- Cd1 Hg1 Mg1 Se4 Zn1 (space group Pmm2), m/n superlattice, m = 1, n = 1: HSE06 mean distance from Hg to its 4 nearest neighbours 2.663 Å